Computed values

r2SCAN predicts that crystalline Ta3WN4 deposited on alumina, interfacial oxygen 2 nm⁻² (remark: a learned potential made the glass) has a workfunction of the detached gate metal of 5.769 eV and an unrelaxed work of separation of 2.191 J m⁻².

r2SCAN predicts that crystalline trititanium aluminide deposited on hafnium oxide, interfacial oxygen 4.5 nm⁻² (remark: a learned potential made the glass) has a workfunction of the detached gate metal of 4.162 eV and an unrelaxed work of separation of 4.011 J m⁻².

r2SCAN gives Pd3Mo deposited on zirconia (remark: a learned potential made the glass) a workfunction of the detached gate metal of 4.629 eV and an unrelaxed work of separation of 1.313 J m⁻².

r2SCAN gives Nb3Ru deposited on hafnium oxide (remark: a learned potential made the glass) a workfunction of the detached gate metal of 3.870 eV and an unrelaxed work of separation of 3.202 J m⁻².

r2SCAN gives Ti3V on amorphous HfO2 (remark: a learned potential made the glass) a workfunction of the detached gate metal of 3.641 eV and an unrelaxed work of separation of 4.257 J m⁻².

r2SCAN gives Al3Si deposited on hafnium oxide (remark: a learned potential made the glass) a workfunction of the detached gate metal of 4.164 eV and an unrelaxed work of separation of 2.277 J m⁻².

r2SCAN gives crystalline titanium carbide deposited on zirconia, interfacial oxygen 2 nm⁻² (remark: a learned potential made the glass) a workfunction of the detached gate metal of 4.663 eV and an unrelaxed work of separation of 4.680 J m⁻².

r2SCAN gives crystalline Ta3WN4 deposited on hafnium silicate, interfacial oxygen 7 nm⁻² (remark: a learned potential made the glass) a workfunction of the detached gate metal of 6.393 eV.

r2SCAN predicts that Mo3Os deposited on alumina (remark: a learned potential made the glass) has a workfunction of the detached gate metal of 4.045 eV and an unrelaxed work of separation of 2.273 J m⁻².

r2SCAN gives crystalline molybdenum deposited on zirconia, interfacial oxygen 7 nm⁻² (remark: a learned potential made the glass) a workfunction of the detached gate metal of 5.488 eV and an unrelaxed work of separation of 2.146 J m⁻².

r2SCAN gives crystalline MoNi deposited on hafnium silicate (remark: a learned potential made the glass) a workfunction of the detached gate metal of 4.342 eV and an unrelaxed work of separation of 1.847 J m⁻².

r2SCAN predicts that crystalline Mo3WC4 deposited on alumina, interfacial oxygen 2 nm⁻² (remark: a learned potential made the glass) has a workfunction of the detached gate metal of 5.140 eV and an unrelaxed work of separation of 1.706 J m⁻².